Mg3HgS4 in Cmmm, no. 65, +3.6% shear strain between [100] and [010] | r²SCAN (remark: without LO-TO splitting) | highest zone-center phonon 320 cm⁻¹
InGaBi2S2 in Cm, no. 8 | DFT-LDA | energy of mixing from InBiS and GaBiS in the C2/m structure 4.593 meV/atom